1. Pb$_{3}$S$_{2}$Se [P$\bar{3}$m1], biaxial ε$_{∥}$ = -0.8%, (0001) plane: LDA unit cell dimension a 4.150 Å, lattice constant c 10.34 Å, ρ$_{calc}$ 8.235 g/cm^3, mean nearest-neighbour distance 2.938 Å, d$_{min}$(S–first shell) 2.925 Å, largest S–ligand distance in the first coordination shell 2.926 Å
2. Mg$_{2}$Ca$_{2}$OF$_{6}$ [Pmmn]: PBEsol unit cell dimension a 7.019 Å, b 7.441 Å, lattice constant c 5.197 Å, ρ$_{calc}$ 3.166 g/cm^3, mean nearest-neighbour distance 2.079 Å, d$_{min}$(O–first shell) 1.997 Å